DFT results

- monoclinic HfO2 [P21/c], In on Hf's site next to a vacancy of O, charge 0, spin 1/2, on the O site with 3 Hf at a mean 2.08 Å, about C1 symmetry, nucleus: O with 3 Hf at 2.10 to 2.21 Å and 1 In at 2.29 Å, 2.29 Å from the atom with the most spin: r²SCAN on HSE06 geometries (remark: this charge is never the stable one; in a test radical the isotropic part was over 25% off the all-electron value) ¹⁷O isotropic hyperfine coupling constant -22.7 MHz, ¹⁷O anisotropic HFCC A$_{aniso}$ (A∥ = A$_{iso}$ + 2A_aniso) -3.37 MHz
- alpha-quartz SiO2 [P3221], B on Si's site next to P on Si's site, charge -1, spin 1/2, about C1 symmetry, nucleus: O with 1 P at 1.61 Å and 1 Si at 1.62 Å, 1.61 Å from the atom with the most spin, the higher in isotropic coupling's size of 2 such: r²SCAN on HSE06 geometries (remark: this charge is never the stable one; in a test radical the isotropic part was over 25% off the all-electron value) ¹⁷O isotropic hyperfine coupling constant -28.6 MHz, ¹⁷O anisotropic HFCC A$_{aniso}$ (A∥ = A$_{iso}$ + 2A_aniso) -4.59 MHz
- alpha-Al$_{2}$O$_{3}$ [R-3c], tungsten in an interstitial position, charge +1, spin 1/2, about Ci symmetry, nucleus: O with 4 Al at 1.86 to 2.22 Å and 1 W at 2.13 Å, 2.13 Å from the atom with the most spin, mean of 2 alike: DD-PBE0 on HSE06 geometries ¹⁷O isotropic hyperfine coupling constant -1.87 MHz, ¹⁷O anisotropic HFCC A$_{aniso}$ (A∥ = A$_{iso}$ + 2A_aniso) -5.92 MHz, ¹⁷O quadrupolar coupling constant C$_{Q}$ -1.43 MHz, Voronoi spin population of the atom 0.048 electrons
- anatase TiO$_{2}$, substitutional yttrium impurity at the titanium site, charge +1, spin 1, about D2d symmetry, nucleus: O with 3 Ti at 1.92 to 1.99 Å, 2.68 Å from the atom with the most spin, mean of 8 alike: DD-PBE0 on HSE06 geometries (remark: a lower, rearranged state exists) ¹⁷O isotropic hyperfine coupling constant -4.52 MHz, ¹⁷O anisotropic HFCC A$_{aniso}$ (A∥ = A$_{iso}$ + 2A_aniso) -3.62 MHz, Voronoi spin population of the atom 0.042 electrons
- monoclinic ZrO$_{2}$, substitutional tin impurity at the zirconium site, charge +1, spin 1/2, about C1 symmetry, nucleus: O with 1 Sn at 2.03 Å and 2 Zr at 2.06 to 2.17 Å, 2.75 Å from the atom with the most spin: PBEsol on HSE06 geometries ¹⁷O isotropic hyperfine coupling constant -2.19 MHz, ¹⁷O anisotropic HFCC A$_{aniso}$ (A∥ = A$_{iso}$ + 2A_aniso) -7.21 MHz, ¹⁷O quadrupolar coupling constant C$_{Q}$ -2.54 MHz, Voronoi spin population of the atom 0.044 electrons
- InGaZnO$_{4}$ [P2/m], zinc-on-gallium antisite neighboring a substitutional silicon impurity at the gallium site, Ga and Zn ordered in rows, charge +1, spin 1/2, about C1 symmetry, nucleus: O with 1 Ga at 1.94 Å and 2 Zn at 2.06 to 2.15 Å, with the most spin: PBEsol on HSE06 geometries ¹⁷O isotropic hyperfine coupling constant -20.8 MHz, ¹⁷O anisotropic HFCC A$_{aniso}$ (A∥ = A$_{iso}$ + 2A_aniso) -63.1 MHz, ¹⁷O quadrupolar coupling constant C$_{Q}$ -4.13 MHz, Voronoi spin population of the atom 0.421 electrons